cubic intermetallic MgHfPdCu [F-43m, cubic] / r2SCAN / unscreened Drude ħω_p 5.44 eV / lowest plasmon frequency 13.14 eV / plasmonic quality factor −ε_1/ε_2 at 633 nm 0.57 / solar-weighted absorptance of an optically thick sample 37 % / daylight transmission at 10 nm thickness 48 % / mean interband ε″ (800–2500 nm) 30